formula & case & theory & remark & result \\
\hline
free-standing (011) slab of polar orthorhombic (Pca21) Hf0.5Zr0.5O2 with 8 cation layers & polar axis c, Hf and Zr in alternate planes, at -1.5% biaxial strain, bare, faces named by its polarization as cut & r2SCAN+rVV10 & not checked against measurements; the film left that phase as it relaxed, and what it became depends on the search & avg. bond length (cation layer no. 7 from the +P surface) 2.131 Å; avg. bond length (cation layer no. 8 from the +P surface) 2.104 Å \\
a free-standing (100) film of 8 cation layers cut from tetragonal (P42/nmc) ZrO2 & indexed on a 3.6 × 3.6 × 5.2 Å cell, with 3 × (O replaced by NH) on each face per 37 Å² cell & r2SCAN+rVV10 & not checked against measurements; it may have no barrier to the lower form; sensitive to the arrangement of H; only metastable & average nearest-neighbour bond length in cation plane 7 starting from the higher-vacuum-level face 2.170 Å; average nearest-neighbour bond length in cation plane 8 starting from the higher-vacuum-level face 2.156 Å \\
a free-standing (011) film of 8 cation layers cut from polar orthorhombic (Pca21) HfO2 & polar axis c, with 1 HF taken up on each face per 37 Å² cell & r2SCAN+rVV10 & not checked against measurements; it may have no barrier to the lower form; only metastable & avg. bond length (cation layer no. 7 from the +P surface) 2.121 Å; avg. bond length (cation layer no. 8 from the +P surface) 2.079 Å \\